Compound	System	Functional	Remark	Result
reaction Sc(acac)3* → Sc(CH3C(O)CHC(CH2)O)(acac)2* + H* on Sc/Si-terminated ScSi(010) (axes c < a < b)	acac: acetylacetonate	rev-vdW-DF2	this method puts whole depositions too far uphill	reaction energy for separately adsorbed reactants and products -0.34 eV
scission of surface-bound CHCCO into surface-bound CHC and CO on Rh(100)	-	r²SCAN+rVV10//rev-vdW-DF2	not checked against measurements	reaction energy for separately adsorbed reactants and products -1.10 eV
cyclo[CH2CHCHCHCHCHCHCH]* → cyclo[CHCHCHCHCHCHCHCH]* + H* step on η2-CuAl(001) (Al/Cu termination, axes b < c < a)	-	RPBE//rev-vdW-DF2	not checked against measurements	reaction energy for separately adsorbed reactants and products -0.15 eV
H-Ge(111) surface with each top Ge atom singly terminated	etch step (*Ge)GeH2Cl → *GeCl + GeH2(g) (GeH2 leaving), 1.25 nm² cell	HSE06-D3(BJ)//r²SCAN+rVV10 with a ωB97M-V cluster correction	r2SCAN+rVV10 missed its lab check on desorption	energy of reaction to form the isolated products 2.12 eV
reaction Mo((CH3)3CN)2(N(CH3)2)2* + H* → Mo((CH3)3CN)2(N(CH3)2)* + HN(CH3)2* on Si-terminated hexagonal MoSi2(10-11)	-	optB88-vdW//rev-vdW-DF2	this method puts whole depositions too far uphill	reaction energy for separately adsorbed reactants and products -1.35 eV
the reaction Ir(CO)* → Ir* + CO* on Ir(100)	-	optB88-vdW//rev-vdW-DF2	this method puts whole depositions too far uphill	reaction energy for separately adsorbed reactants and products -0.08 eV
fluorinated α-Al2O3(0001), θ(F) = 15.3 nm⁻²	ligand transfer F* + GaCl3 → Cl* + GaFCl2, which hands Cl to a top Al atom (originally bonded to 3 O and 3 F), 1.37 nm² cell	r²SCAN+rVV10	not checked against measurements; a surface atom is also pulled from its site	energy of the adsorbed products relative to the separated reactants, before desorption 1.62 eV
Si(100)-(2×1):F with one F on each dimer atom	etch step (*Ge)(*Si)(*SiF)SiF + F(g) → Si-F-Si, with the radical bridging the two atoms whose bond has parted (F• breaking the Si-Si dimer bond; Ge in place of one of the site's Si neighbours), 1.18 nm² cell	HSE06-D3(BJ)//r²SCAN+rVV10	not checked against measurements; its electronic state is in doubt	reaction energy referenced to the separated reactants -3.54 eV
NH2/NH-terminated β-Si3N4(0001) (6.0 NH2/nm², 6.0 NH/nm²)	etch step (*N)2(*NH)SiF + HF(g) + H2O(g) → (*N)2SiF2···*NH2 + H2O(g) (HF adding across the Si-N back bond (to *NH), with H2O as the proton's relay; biaxially strained by -2%), 1.44 nm² cell	HSE06-D3(BJ)//r²SCAN+rVV10	not checked against measurements; other bonds change too	energy of reaction for infinitely separated reactants and products 0.31 eV; reaction energy ΔE_r (free reactants to adsorbed products, desorption excluded) -0.12 eV; E_des of the gaseous product 0.44 eV
H-containing amorphous SiBCN (8 at.% H, simulated as Si28B24N54C8H10)	reaction B-N + HBr → B-Br + H-N of one molecule with one B-N bond, lowest found in a search over such bonds	rev-vdW-DF2 on r²SCAN+rVV10 geometries	the same calculation in r2SCAN+rVV10 missed its lab check on reaction energies; the glass is a bond-switching model; this glass's gap and easiest reactions may be those of defects; the attacked bond doesn't fully break	energy change on reaction, starting from the free gas and the gas-free glass (negative when favoured) -1.86 eV
otherwise clean Si(001)(2×1)	reaction CH3* + H* → CH4(g) (recombinative desorption) at facing atoms of two dimer rows (Si-CH3 and Ge-H), 2.36 nm² cell	r²SCAN+rVV10	not checked against measurements; a bare dimer is flat rather than buckled in some state	reaction energy ΔE with the products at infinite separation 1.27 eV
amorphous Si2N2O surface with 1.7 NH2/nm², 3.4 OH/nm² and 3.4 NH/nm²	etch step (*N)(*O)2Si(NH2) + H2O(g) → (*N)(*O)Si(NH2)(OH) + *OH (H2O breaking the Si-O back bond), at the Si that starts bonded to O at 1.63, O at 1.64, N at 1.71 and N at 1.72 Å, whose 1.63 Å bond breaks, 1.18 nm² cell	r²SCAN+rVV10	not checked against measurements; its edge-sharing tetrahedra may be unusually reactive; one patch of a glass that a learned potential made; one site of one small amorphous model; the surface is metastable, as it has a lower form	ΔE_rxn from isolated reactants to product 0.21 eV
reaction Ti(CH3)Cp2* → Ti(CH3)(Cp)* + (Cp)* on Si/Ti-terminated Ti5Si3(0001)	-	rev-vdW-DF2	this method puts whole depositions too far uphill; the program warned about an electronic state; an adsorbate's ring lies on the surface, and has nearly left its metal	reaction energy for separately adsorbed reactants and products -0.27 eV
amorphous La2Si2O7 network	reaction La-O + H2S → La-SH + H-O of one molecule with one La-O bond, at one 2.43 Å bond picked as typical, with the attacked La bonded to 6 O, and the leaving O to 1 Si and 2 La at angles of 116° and 136° to the bond	r²SCAN+rVV10	this method missed its lab check on reaction energies; a learned potential made the glass; other bonds change too; the search is unsure in glasses with a metal; the attacked bond doesn't fully break	energy change on reaction, starting from the free gas and the gas-free glass (negative when favoured) 1.24 eV
amorphous InGaZnO4 network	reaction Ga-O + H2O → Ga-OH + H-O of one molecule with one Ga-O bond, at one 1.84 Å bond picked for a low transition state and for a low product, with the attacked Ga bonded to 4 O, and the leaving O to 2 Ga and 1 Zn at angles of 111° and 123° to the bond	PBE0-D3(BJ) on r²SCAN+rVV10 geometries	the same calculation in r2SCAN+rVV10 missed its lab check on reaction energies; a learned potential made the glass; other bonds change too; the search is unsure in glasses with a metal; the molecule splits at another bond first; the attacked bond doesn't fully break	energy change on reaction, starting from the free gas and the gas-free glass (negative when favoured) -0.57 eV
reaction Al(iPr-amd)I* → Al(iPr-amd)* + I* on Al/Cu-terminated θ-CuAl2(101)	iPr-amd: N,N'-diisopropylacetamidinate	optB88-vdW//rev-vdW-DF2	this method puts whole depositions too far uphill	reaction energy for separately adsorbed reactants and products 0.14 eV
α-cristobalite SiO2(101) slab with 4.9 single Si–OH groups per square nanometer of surface	reaction O-GaEt2* + NH2 → O-GaEt(CH2CH2)* + NH3 (hydrogen abstraction by a radical; following O-H* + GaEt3 → O-GaEt2* + C2H6; the grafted Ga is bonded to one O and one OH of the surface), 1.63 nm² cell	RPBE//r²SCAN+rVV10	not checked against measurements	energy of reaction ΔE_r (reactants and products both separated) -0.62 eV; energy of reaction with all products still adsorbed, relative to the isolated reactants -0.95 eV; ΔE_des (gaseous product) 0.33 eV
AlHF–H bond-breaking step AlH2F* → AlHF* + H* on Al-terminated D023-ZrAl3(110)	-	r²SCAN+rVV10//rev-vdW-DF2	this method puts whole depositions too far uphill	reaction energy for separately adsorbed reactants and products 0.16 eV
the reaction Ru(CH2CHCHCH2)(PhEt)* + O* → Ru(CH2CHCHCH2)* + cyclo[C(CH2CH3)(O)CHCHCHCHCH]* on Ru(0001)	PhEt: ethylbenzene	RPBE//rev-vdW-DF2	this method puts whole depositions too far uphill; a bond is so stretched that an adsorbate may be little more than its pieces	reaction energy for separately adsorbed reactants and products 0.45 eV
clean InAs(001)-β2(2×4)	reaction PH2C(CH3)3(g) → PHC(CH3)3* + H* (dissociative adsorption) at the two atoms of one dimer (bare As and bare As), the dimer is a top one, 2.96 nm² cell	r²SCAN+rVV10	not checked against measurements	energy of reaction, from isolated reactants to product -0.36 eV
fluorinated m-HfO2(-111) with 18.3 F/nm²	etch step *HfF4 + *O + HF(g) + HF(g) → *HfF4-F + *O-H + HF(g) (HF splitting its H-F bond over HfF4 and O, with a second HF as the proton's relay), at a site where one Hf atom starts bonded to O at 1.96, O at 1.98, O at 2.22, F at 2.01, F at 2.05, F at 2.14, F at 2.34 Å, 1.31 nm² cell	ωB97M-V//r²SCAN+rVV10	not checked against measurements; the product is barely a minimum; the surface is metastable, as it has a lower form	energy of the adsorbed products relative to the separated reactants, before desorption 0.11 eV
reaction SiH2I2* → SiH2I* + I* on Si-terminated Mo3Si(110) precovered with 3.0 CO per nm²	1.35 nm² cell	RPBE//rev-vdW-DF2	not checked against measurements; it may split as it lands; an adsorbed state may be short-lived	reaction energy for separately adsorbed reactants and products -0.33 eV
adsorbed SiH4 → adsorbed SiH3 + adsorbed H on Co/Si-terminated CoSi(100) bearing 1.3 iPr-amd ligands per nm²	1.56 nm² cell, iPr-amd: N,N'-diisopropylacetamidinate	RPBE//rev-vdW-DF2	not checked against measurements; it may split as it lands	reaction energy for separately adsorbed reactants and products -0.47 eV
mono-H diamond(100)-(2×1), one H per dimer atom	etch step F2(g) → 2 F (near the surface, with no covalent bond to it), with none of the surface's bonds parted, where those two aren't free atoms, but lie 2.0 Å apart as the molecule's anion (the first reaction of F2 near the C-C back bond of (*C)2(*CH)CH), 1.01 nm² cell	RPBE//r²SCAN+rVV10	not checked against measurements; the gas has taken charge in one state, which semilocal DFT tends to put too low	reaction energy referenced to the separated reactants -0.27 eV
splitting of chemisorbed SiI2 into adsorbed SiI and an iodine adatom on Si-terminated Mo5Si3(110)	-	RPBE//rev-vdW-DF2	not checked against measurements	reaction energy for separately adsorbed reactants and products -0.59 eV
reaction WO(OH)Cl2* + H* → WOCl2* + H2O* on the W(110) surface	-	optB88-vdW//rev-vdW-DF2	this method puts whole depositions too far uphill	reaction energy for separately adsorbed reactants and products 1.24 eV
AlH(CH3)2* → AlH(CH3)* + CH3* on Al/Ni-terminated NiAl(110) with 22.4 Ni/nm² preadsorbed	0.94 nm² cell	RPBE//rev-vdW-DF2	this method puts whole depositions too far uphill; the surface itself rearranges; the program warned about an electronic state; the layer rearranges into a higher form than its reference, and a lower one may exist; an adsorbed state may be short-lived; it may split as it lands; the layer rearranges into a lower form than its reference	reaction energy for separately adsorbed reactants and products 0.08 eV
fluorinated (10-10) facet of wurtzite-phase ZnO carrying 11.9 F per square nanometre	ligand transfer F* + BI3 → I* + BFI2, which hands I to a top Zn atom (originally bonded to 4 F and 1 O), 1.34 nm² cell	r²SCAN+rVV10	not checked against measurements; the product has a lower form; the surface is metastable, as it has a lower form	reaction energy at infinite separation of both reactants and products -0.86 eV; E_des(product) 0.78 eV
reaction SiH3CH3* → SiH2CH3* + H* on Ni-terminated δ-Ni2Si(100) (axes b < a < c) precovered with 5.7 Cl per nm²	1.05 nm² cell	RPBE//rev-vdW-DF2	not checked against measurements; the layer rearranges into a higher form than its reference, and a lower one may exist	reaction energy for separately adsorbed reactants and products -0.06 eV
surface reaction cyclo[CH2CH2CH2CH2CH2CH](ads) → cyclo[CH2CH2CH2CH2CHCH](ads) + H(ads) on RuAl(110) with mixed Al/Ru termination	-	optB88-vdW//rev-vdW-DF2	not checked against measurements	reaction energy for separately adsorbed reactants and products -0.56 eV
bare MgO(100)	ligand transfer O* + POCl3 → O-POCl2* + Cl*, which hands Cl to a top Mg atom (originally bonded to 5 O), 1.41 nm² cell	r²SCAN+rVV10	not checked against measurements	reaction energy referenced to the separated reactants -1.74 eV
amorphous GeSe2 network	reaction Ge-Se + HF → Ge-F + H-Se of one molecule with one Ge-Se bond, at one 2.4 Å bond picked for a low product, with the attacked Ge bonded to 4 Se, and the leaving Se to 2 Ge at an angle of 79° to the bond	PBE0-D3(BJ) on r²SCAN+rVV10 geometries	the same calculation in r2SCAN+rVV10 missed its lab check on reaction energies; a learned potential made the glass	energy change on reaction, starting from the free gas and the gas-free glass (negative when favoured) -0.10 eV